Calculated properties

With r2SCAN+rVV10 on r2SCAN geometries, we obtain for a single interstitial Ru atom in a-La2Hf2O7 (charge state +4, EF at midgap, averaged over the lowest-energy site of each cell) (remark: not checked against measurements; a learned potential made the glass) an incorporation energy with respect to bulk Ru of 3.74 eV and a solution energy (atomic Ru reference) of -2.93 eV.

Calculations on V_O in GaInO4Zn in R3m, rhombohedral (charge-neutral defect on the oxygen site surrounded by 1 Zn and 3 In in an ordered structural model) with HSE06 (partly with r2SCAN force constants) + T-matrix (remark: not checked against measurements; the real, disordered material conducts heat much less well; a lower structure may have been missed; this charge state may not be the stable one) yield a lowest resonant phonon-scattering frequency, sharp or broad, from the scattering phase shifts of 1.7 THz.

Calculations on the reaction Ta-N + CH3OH → Ta-OCH3 + H-N of one molecule with one Ta-N bond in non-crystalline Ta3N5 (one representative 2.04 Å bond, the attacked tantalum having 6 N neighbours and the leaving N having 4 Ta neighbours at 99°, 112° and 127° from the bond, in the reacted configuration) with r2SCAN+rVV10 (remark: a learned potential made the glass; other bonds change too; the molecule splits at another bond first; the attacked bond doesn't fully break) yield a Ta···N separation of the attacked centre and the leaving atom of 2.13 Å, a Ta···O separation of the attacked centre and the guest molecule's O of 2.17 Å, a distance between the O of the molecule and the transferred H of 3.16 Å and a N···H distance (leaving atom to transferred atom) of 1.05 Å.

With HSE06 hybrid DFT, we obtain for a C atom occupying a N lattice site neighboring an O atom occupying a N lattice site (C_N–O_N) in cubic BN (charge +1, spin 1/2, about C1 symmetry, nucleus: N with 4 B at 1.54 to 1.59 Å, 2.6 Å from the atom with the most spin) a Np↑ − Np↓ in the atom's PAW sphere of 0.042 electrons.

With LAK on r2SCAN geometries, we obtain for an O atom (bonded to 1 In and 3 Zn at 1.93 to 2.08 Å) in amorphous In-Ga-Zn oxide (In:Ga:Zn = 3:2:1) (defect-free, quenched sample 3) (remark: such values missed their lab check; a learned potential made the glass; the sign means little, as η is near 1) a nuclear quadrupole coupling constant C_Q of ¹⁷O of -2.43 MHz.

With r2SCAN meta-GGA, we obtain for a Si vacancy with added 2 H near the interface of SiO2 on Si(001) (model 2) (2.7 Å into the Si from interface 1) (remark: one site in one model; includes a wider rearrangement of the stack; not checked against measurements) an E_bind(2 H) referenced to free atoms, positive for binding, q = 0 for both initial and final states of 6.14 eV, a binding energy of 2 H atoms with respect to free atoms, positive for bound, Fermi level at the Si valence-band edge of 6.14 eV, a binding energy relative to 2 free H atoms (positive if bound), Fermi level at mid-gap of Si of 6.12 eV and an Eb relative to 2 isolated H atoms (Eb > 0 if bound), EF at the conduction band minimum of Si of 5.74 eV.

With harmonic transition-state theory on RPBE//rev-vdW-DF2, we obtain for the reaction Rh(MeCp)(chd)* → Rh(chd)* + (MeCp)* on Rh(111) precovered with 10.2 H per nm² (1.57 nm² cell, chd: 1,3-cyclohexadiene) (remark: the path may rise further; only an estimate, as no saddle converged; may be too fast, as any rise to the separated fragments isn't counted; the reactant is unbound in this method, so this means little) a log10 of the rate constant of the forward reaction in s⁻¹ at 200 °C of 1.9, a log10 of the rate constant of the forward reaction in s⁻¹ at 300 °C of 3.5 and a log10 of the rate constant of the forward reaction in s⁻¹ at 400 °C of 4.7.

Calculations on F on O's site next to Sr on Hf's site in monoclinic HfO2 in P21/c (charge 0, spin 1/2, on the O site with 3 Hf at a mean 2.08 Å, about C1 symmetry, nucleus: O with 1 O at 2.09 Å and 4 Hf at 2.19 to 2.43 Å, 2.09 Å from the atom with the most spin) with HSE06 hybrid DFT (remark: this charge is never the stable one) yield a ¹⁷O A-tensor eigenvalue of smallest magnitude of -13.2 MHz, a principal component of A(¹⁷O) with the second-largest magnitude of -14.3 MHz, a ¹⁷O principal hyperfine coupling constant (largest in magnitude) of -213 MHz and a core-polarisation term of the isotropic ¹⁷O HFCC of 56.9 MHz.